Calculated properties

## cubic Y2O3 (Ia-3), Al on Y's site next to Al on Y's site, charge +1, spin 1/2, on the Y site with 6 O at a mean 2.28 Å and the Y site with 6 O at a mean 2.28 Å, about C1 symmetry, nucleus: Y with 6 O at 2.22 to 2.38 Å, 4.68 Å from the atom with the most spin
PBEsol on HSE06 geometries results
remark: a lower, rearranged state exists; the isotropic part lacks core polarization
isotropic ⁸⁹Y hyperfine coupling a: -1.13 MHz
axial ⁸⁹Y hyperfine coupling b (A∥ = a + 2b): -1.45 MHz